Calculated properties

crystal  system  theory  remark  result
Se_N substitutional at an N dangling-bond site with two Al and one Ga neighbour, near a Si$_3$N$_4$/polar-face Al$_{0.25}$Ga$_{0.75}$N interface  in the Al$_{0.25}$Ga$_{0.75}$N, 1.0 Å away from interface 2 with Si$_3$N$_4$, nitrogen face (000$\bar{1}$)  TASK  one site in one model; the carrier is trapped on other atoms nearby; its depth differs with its charge; the same calculation in HSE06 missed its lab check  ε(+2/+1) − E$_{VBM}$, Al$_{0.25}$Ga$_{0.75}$N 0.24 eV
V_Ga near the SiO$_2$/Al$_{0.25}$Ga$_{0.75}$N interface on the polar faces of Al$_{0.25}$Ga$_{0.75}$N  at 5.8 Å into Al$_{0.25}$Ga$_{0.75}$N off interface 1, the Al$_{0.25}$Ga$_{0.75}$N (0001) metal-polar face bordering SiO$_2$, with bonds to 4 N  r2SCAN  one site in one model; a broken-symmetry spin state; the same calculation in HSE06 missed its lab check  ε(0/-1) − E$_{VBM}$, Al$_{0.25}$Ga$_{0.75}$N 0.55 eV
V_O–2H complex near the Al$_2$O$_3$/Al$_{0.25}$Ga$_{0.75}$N(0001) interface  interface 1 between Al$_{0.25}$Ga$_{0.75}$N (Ga face, (0001)) and amorphous Al$_2$O$_3$, 0.8 Å into the Al$_2$O$_3$  HISS  one site in one model; a metastable level in HSE06; the passivant doesn't stay bonded at the defect; includes a wider rearrangement of the stack; its depth differs with its charge; the same calculation in HSE06 missed its lab check  ε(+4/+3) − E$_{VBM}$, Al$_{0.25}$Ga$_{0.75}$N 3.08 eV; ε(+3/+2) − E$_{VBM}$, Al$_{0.25}$Ga$_{0.75}$N 1.27 eV